{"compound": "ordered In0.25Al0.75P", "space_group": "P-43m, no. 215", "system": "Zn_Al center, ordered compound, μi set to the pure elements", "method": "r²SCAN with HSE06 band edges", "remark": "not checked against measurements", "defect formation energy at mid-gap [eV]": 1.05, "lowest-formation-energy charge state at midgap [e]": -1}
{"compound": "As2Se3", "space_group": "C2/m, no. 12", "system": "Er_As center, 4i lattice site bonded to 6 Se, mean bond length 2.68 Å, formation energies referenced to the elements in their standard phases", "method": "rev-vdW-DF2 with HSE06 band edges", "remark": "the guest's 4f shell is frozen; not checked against measurements", "defect formation energy at mid-gap [eV]": -4.00, "lowest-formation-energy charge state at midgap [e]": 0.00}
{"compound": "ordered In0.5Al0.5P", "space_group": "P-4m2, no. 115", "system": "B_In center, μi = μi(pure element) for every species", "method": "rev-vdW-DF2 with HSE06 band edges", "remark": "not checked against measurements", "defect formation energy at mid-gap [eV]": 0.96, "lowest-formation-energy charge state at midgap [e]": 0.00}
{"compound": "luzonite Ga0.75Al0.25As", "space_group": "P-43m, no. 215", "system": "vanadium dopant on an Al site, ordered compound, μi set to the pure elements", "method": "r²SCAN with HSE06 band edges", "remark": "not checked against measurements", "defect formation energy at mid-gap [eV]": 1.09, "lowest-formation-energy charge state at midgap [e]": 0.00}
{"compound": "ordered Mg0.25Zn0.75Se", "space_group": "P-43m, no. 215", "system": "Sc_Mg center, ordered compound, μi set to the pure elements", "method": "rev-vdW-DF2 with HSE06 band edges", "remark": "not checked against measurements", "defect formation energy at mid-gap [eV]": -0.56, "lowest-formation-energy charge state at midgap [e]": 1}
{"compound": "rhombohedral Bi2Se3", "space_group": "R-3m, no. 166", "system": "P_Se center, 6c Wyckoff site, 3 Bi neighbors at an average of 2.85 Å, chemical potentials referenced to the elemental phases (Δμi = 0)", "method": "r²SCAN+rVV10 with HSE06 band edges", "remark": "not checked against measurements", "defect formation energy at mid-gap [eV]": 1.54, "lowest-formation-energy charge state at midgap [e]": -1}
{"compound": "rhombohedral perovskite LaAlO3", "system": "Hf_Al center, μi = μi(pure element) for every species", "method": "HSE", "remark": "a hybrid suits this metal reservoir poorly; not checked against measurements", "defect formation energy at mid-gap [eV]": -0.62, "lowest-formation-energy charge state at midgap [e]": 1, "E_form at the VBM (q = +1) [eV]": -3.36}
{"compound": "2H-MoTe2", "space_group": "P63/mmc", "system": "Ba on Mo's site, with the pure elements as reservoirs", "method": "r²SCAN+rVV10 with HSE06 band edges", "remark": "not converged with the cell's size; not checked against measurements", "defect formation energy at mid-gap [eV]": 2.01, "lowest-formation-energy charge state at midgap [e]": -1}